DFT results

Q: What does SevenNet-l3i5 (machine-learned potential) give for Hf4SO7 (P1) (uniaxial [010] strain of +2%)?
A: The volume is 12 Å³ per atom.

Q: What does SevenNet-l3i5 (machine-learned potential) give for Ba2SrTi3O9 (Pmm2)?
A: The volume is 13 Å³ per atom.